Calculated properties

* Cu2 H1 P1 Se4 in P1, #1, on the lattice of Cu2HPS4: PBEsol electron band mass 0.64 m_e